{"formula": "amorphous HfO2 with 6.7 OH/nm²", "case": "reaction HfCl4 → HfCl3* + Cl* at a full inhibitor layer of 1,2,4-triazole (bound by triazole + OH* → C2H2N3* + H2O; 4.2 per nm²), cell footprint 1.19 nm²", "xc": "HSE06-D3(BJ)//r²SCAN+rVV10", "remark": "not checked against measurements; one patch of a glass that a learned potential made", "transition-state energy relative to the separated reactants [eV]": 0.71, "ΔE‡ (from the adsorbed state) [eV]": 2.24, "inhibitor-induced shift in transition-state energy (inhibited minus uninhibited surface, each at its best site) [eV]": 3.08, "energy of the adsorbed products relative to the separated reactants [eV]": -0.29}
{"formula": "clean Cu(111) surface", "case": "reaction Ru(EtCp)(dmpd) → C14H19Ru* + H* (by C-H scission; Ru(EtCp)(dmpd) = (2,4-dimethylpentadienyl)(ethylcyclopentadienyl)ruthenium) at a full inhibitor layer of 3-hexyne (bound by hexyne → C6H9* + ½ H2; 2.7 per nm²), cell footprint 1.48 nm²", "xc": "optB88-vdW//r²SCAN+rVV10", "remark": "not checked against measurements; an unconfirmed saddle; the inhibitors move aside, over an unknown barrier", "transition-state energy relative to the separated reactants [eV]": 1.11, "ΔE‡ (from the adsorbed state) [eV]": 1.94, "inhibitor-induced shift in transition-state energy (inhibited minus uninhibited surface, each at its best site) [eV]": 0.92}